DFT results

| Formula | Symmetry | Case | Functional | Result |
|---|---|---|---|---|
| WMoO6 | - | nanosheet, uniaxial ε = +1.2% along the shortest lattice translation | MACE-MPA-0 (machine-learned potential) | energy relative to the unstrained cell 1.318 meV/atom; uniaxial stress, positive in tension 1.955 N/m |
| Hg2SSe | Cm | under biaxial strain of +1.2% in the (001) plane | Stillinger-Weber (force field) | energy relative to the unstrained cell 1.980 meV/atom; mean in-plane stress, positive in tension 0.981 GPa |
| SnGeSi2O8 | Pm | under biaxial strain of -2% in the (010) plane | rigid-ion Morse (force field) | energy relative to the unstrained cell 11.72 meV/atom; mean in-plane stress, positive in tension -10.23 GPa |
| Fe3Co7 | Amm2 | under biaxial strain of +1% in the (001) plane | EAM (force field) | energy relative to the unstrained cell 1.516 meV/atom; mean in-plane stress, positive in tension 2.209 GPa |